| compound | space group | functional | enthalpy of formation [eV atom⁻¹] |
|---|---|---|---|
| Cu1 Ti1 Zn1 | P-62m | r2SCAN | -0.2 |